Computed values

r²SCAN+rVV10 predicts that KTlPdBr4 (Pmmm) has a shortest Pd–Br bond length of 2.45 Å, a shortest K–Br bond length of 3.35 Å and a shortest Tl–Br bond length of 3.38 Å.
r²SCAN gives Sr3PtAu3 (C2/m) a shortest Pt–Au bond length of 2.70 Å, an Au–Au nearest-neighbor distance of 2.71 Å, a shortest Sr–Pt bond length of 3.10 Å and a shortest Sr–Au bond length of 3.21 Å.
r²SCAN+rVV10 gives Rb2KBiBr6 (P21/c) a shortest Bi–Br bond length of 2.85 Å, a shortest K–Br bond length of 3.15 Å and a shortest Rb–Br bond length of 3.39 Å.
r²SCAN+rVV10 gives Sr2GaBr (P2_1/m) a Ga–Ga nearest-neighbor distance of 2.77 Å, a shortest Sr–Ga bond length of 3.21 Å and a shortest Sr–Br bond length of 3.29 Å.
r²SCAN predicts that La2ZnTi3O10 (I-4m2) has a shortest Ti–O bond length of 1.78 Å, a shortest Zn–O bond length of 2.04 Å and a shortest La–O bond length of 2.50 Å.
r²SCAN+U+rVV10 predicts that Rb2NiCl6 (Fm-3m) has a shortest Ni–Cl bond length of 2.23 Å and a shortest Rb–Cl bond length of 3.42 Å.
r²SCAN+U predicts that Li3Cr2O5 (P-1) has a shortest Cr–O bond length of 1.85 Å and a shortest Li–O bond length of 2.03 Å.
r²SCAN gives Sr4AgAu3 (Pmm2) a shortest Ag–Au bond length of 2.90 Å, an Au–Au nearest-neighbor distance of 2.97 Å, a shortest Sr–Au bond length of 3.27 Å and a shortest Sr–Ag bond length of 3.31 Å.
r²SCAN+rVV10 gives Sr3Ni2Sb4 (C2/m) a shortest Ni–Sb bond length of 2.41 Å, a shortest Sr–Ni bond length of 3.17 Å and a shortest Sr–Sb bond length of 3.36 Å.
r²SCAN+rVV10 gives Ba2MgAu3Sb4 (P-4m2) a shortest Au–Sb bond length of 2.72 Å, a shortest Mg–Sb bond length of 2.88 Å and a shortest Ba–Au bond length of 3.67 Å.
r²SCAN+rVV10 predicts that La4SiTeSe2 (P2/m) has a shortest La–Si bond length of 3.03 Å, a shortest La–Se bond length of 3.04 Å and a shortest La–Te bond length of 3.19 Å.
r²SCAN predicts that YPd2Zn10 (Fmmm) has a Zn–Zn nearest-neighbor distance of 2.56 Å, a shortest Pd–Zn bond length of 2.58 Å and a shortest Y–Zn bond length of 3.07 Å.
r²SCAN predicts that Ca4AgGa3 (Pmm2) has a shortest Ag–Ga bond length of 2.66 Å, a Ga–Ga nearest-neighbor distance of 2.70 Å, a shortest Ca–Ga bond length of 3.15 Å and a shortest Ca–Ag bond length of 3.18 Å.
r²SCAN predicts that SrYCu2 (Amm2) has a Cu–Cu nearest-neighbor distance of 2.51 Å, a shortest Y–Cu bond length of 2.87 Å and a shortest Sr–Cu bond length of 3.14 Å.
r²SCAN+rVV10 predicts that La4P2Cl3 (P-3m1) has a shortest La–P bond length of 2.91 Å and a shortest La–Cl bond length of 2.95 Å.
r²SCAN+rVV10 predicts that C12H6N4 (P-1) has a shortest C–H bond length of 1.08 Å, a shortest C–N bond length of 1.16 Å and a C–C nearest-neighbor distance of 1.38 Å.
r²SCAN+rVV10 predicts that Cs2RbAu3Sb2 (R-3m) has a shortest Au–Sb bond length of 2.66 Å, a Cs–Cs nearest-neighbor distance of 3.64 Å and a shortest Rb–Au bond length of 4.16 Å.
r²SCAN+rVV10 gives C12H12N2O4S2 (C2/c) a shortest H–N bond length of 1.02 Å, a shortest C–H bond length of 1.08 Å, a shortest C–O bond length of 1.22 Å, a C–C nearest-neighbor distance of 1.39 Å and a shortest C–S bond length of 1.65 Å.
r²SCAN predicts that niobium indium carbide (R-3m) has a shortest Nb–C bond length of 2.18 Å and a shortest Nb–In bond length of 3.06 Å.
r²SCAN gives Zn3AsP (P2_1/m) a shortest Zn–P bond length of 2.30 Å and a shortest Zn–As bond length of 2.54 Å.
r²SCAN+rVV10 gives AuSbSe (Pca2_1) a shortest Au–Se bond length of 2.58 Å and a shortest Sb–Se bond length of 2.60 Å.
r²SCAN+rVV10 gives Ba2ThCd2Sb4 (C2/m) a shortest Cd–Sb bond length of 2.84 Å, a shortest Th–Sb bond length of 3.18 Å and a shortest Ba–Sb bond length of 3.56 Å.
r²SCAN+rVV10 gives C24H32N10O10Zn (P-1) a shortest O–H bond length of 0.97 Å, a shortest N–H bond length of 1.04 Å, a shortest C–H bond length of 1.07 Å, a shortest C–O bond length of 1.26 Å, a shortest C–N bond length of 1.33 Å and a C–C nearest-neighbor distance of 1.37 Å.
r²SCAN gives KCeVO5 (C2/c) a shortest V–O bond length of 1.71 Å, a shortest Ce–O bond length of 2.10 Å and a shortest K–O bond length of 2.61 Å.
r²SCAN+rVV10 predicts that metatelluric acid (Pc) has a shortest H–O bond length of 0.98 Å and a shortest Te–O bond length of 1.91 Å.
r²SCAN gives RbBa(BF4)F2 (P1) a shortest B–F bond length of 1.39 Å, a shortest Ba–F bond length of 2.52 Å and a shortest Rb–F bond length of 2.73 Å.
r²SCAN gives Bi3TiNbO9 (P21) a shortest Ti–O bond length of 1.79 Å, a shortest Nb–O bond length of 1.84 Å and a shortest Bi–O bond length of 2.18 Å.
r²SCAN+rVV10 gives Rb3HoSc2S6 (C2/m) a shortest Sc–S bond length of 2.63 Å, a shortest Ho–S bond length of 2.72 Å and a shortest Rb–S bond length of 3.22 Å.
r²SCAN+rVV10 predicts that Cs4Au6S5 (P31m) has a shortest Au–S bond length of 2.31 Å and a shortest Cs–S bond length of 3.48 Å.
r²SCAN gives NaLuPd2F8 (I422) a shortest Pd–F bond length of 1.99 Å, a shortest Lu–F bond length of 2.25 Å and a shortest Na–F bond length of 2.40 Å.
r²SCAN gives C14 ZrAl2 (P63/mmc) an Al–Al nearest-neighbor distance of 2.58 Å and a shortest Zr–Al bond length of 3.10 Å.
r²SCAN+rVV10 predicts that Na3AmBr6 (R3) has a shortest Am–Br bond length of 2.86 Å and a shortest Na–Br bond length of 2.89 Å.